Ba₂Cu₂ThSe₅ (barium copper thorium selenide) [C2/m, #12] by rev-vdW-DF2 → magnetization M 0.0 μB/atom